According to r2SCAN+rVV10, rhombohedral K$_{4}$PuSe$_{8}$Y$_{3}$ in R$\bar{3}$m has a ΔE to next VB (same spin) of 0.02 eV and an energy offset to the valence-band maximum of the other spin channel of 0.95 eV.
According to r2SCAN+rVV10, monoclinic Br$_{6}$RaU in Cc has a V/N of 38.8 Å³/atom.
At the DFT-r2SCAN level, monoclinic O$_{6}$Sr$_{2}$TaTm in P2$_{1}$/c shows a strontium electric field gradient (V$_{zz}$) of -4.52 ×10²¹ V/m², an EFG asymmetry parameter η at the Sr site of 0.42, an unsigned quadrupole coupling constant (QCC) of Sr of 33.3 MHz, a highest Sr NQR frequency of 5.48 MHz, a tantalum electric field gradient (V$_{zz}$) of 2.98 ×10²¹ V/m² and an EFG asymmetry parameter η at the Ta site of 0.68.
According to r2SCAN+rVV10, BiInCl4 in C2/c has an electron effective mass in a direction tilted 2 degrees from the a axis of 0.73 m_e, an effective electron mass in the b direction of 0.76 m_e and an electron m* at 2° relative to the a–b plane normal of 3.5 m_e.
According to r2SCAN+rVV10, monoclinic AuSeSn$_{4}$Te$_{2}$ in P2/m has a 5d-projected local density of states at the Fermi level per eV per gold atom of 0.043, a 5s-projected local density of states at the Fermi level per eV per tin atom of 0.055, a 5p-projected local density of states at the Fermi level per eV per tin atom of 0.37, a 5s-projected local density of states at the Fermi level per eV per tellurium atom of 0.026, a 5p-projected local density of states at the Fermi level per eV per tellurium atom of 0.20 and a 4p-projected local density of states at the Fermi level per eV per selenium atom of 0.12.
According to DFT-r2SCAN, tetragonal Co$_{2}$Pd in I4/mmm has a B$_{0}$ of 189 GPa.
According to DFT-r2SCAN, ErAu2In in Fm-3m has a formation energy from the elements of -0.79 eV/atom.
At the DFT-r2SCAN level, X2-Sc2SiO5 in C2/c shows an average Sc Bader charge of 2.15 e, an average Si Bader charge of 3.32 e and an average O Bader charge of -1.52 e.
At the DFT-r2SCAN level, monoclinic AuI$_{4}$NaO$_{12}$ in P2$_{1}$/c shows a VB1–VB2 splitting of 0.00 eV.
At the DFT-r2SCAN level, tetragonal La$_{2}$N$_{2}$Pt in I4/mmm shows a formation energy from the elements of -1.44 eV/atom.
At the r2SCAN+rVV10 level, triclinic CsS$_{2}$SeTi in P$\bar{1}$ shows a V/N of 29.7 Å³/atom.
According to DFT-r2SCAN, CaAgSn2 in I4/mmm has a bare conduction-electron plasma energy E$_{p}$ of 4.17 eV, a lowest plasmon energy ħω_pl of 12.35 eV, a plasmonic quality factor −ε$_{1}$/ε$_{2}$ at 633 nm of 1.0, a solar energy absorption of an opaque layer of 24 %, a luminous transmittance of a 10 nm thick film of 20 % and a spectral width of the indefinite-permittivity range of 0.00 eV.